| formula | system | functional | remark | result |
|---|---|---|---|---|
| interstitial H atom near the interface of a GeO₂ layer on Ge(001) | 4.2 Å into the Ge from interface 1, bonded to 2 Ge at charge +1, bonded to 1 Ge at charge -1 | TASK | one site in one model; its rebonding leaves an atom further out short of a bond; the same calculation in HSE06 missed its lab check | transition level above valence band of Ge (+1/-1) 0.28 eV |
| germanium dangling bond back-bonded to three germanium atoms near the interface of HfO₂ with Ge(001) | 0.4 Å into the Ge from interface 1, the upper (001) face of Ge against HfO2 | r2SCAN | one site in one model; one charge is only metastable; the same calculation in HSE06 failed its lab check on Si and SiC | transition level above valence band of Ge (0/-1) -0.08 eV |
| N incorporated in place of trivalent Ge (bonded to three Ge) near the interface of the Al₂O₃/Ge(001) stack | 0.3 Å into the Ge from interface 1, the upper (001) face of Ge against Al2O3 | TASK | one site in one model; the same calculation in HSE06 missed its lab check | transition level above valence band of Ge (0/-1) 0.65 eV |